{"compound": "AgBa₂Fe₂N₃ (silver barium iron nitride)", "space_group": "Cc", "method": "hybrid DFT (HSE06)", "average distance from the Ag site to its 2 nearest neighbors [Å]": 2.153}